DFT (r2SCAN) run on WC-type VN (P-6m2) finished: lowest optical phonon at the zone centre (negative if imaginary) = 552.7 cm⁻¹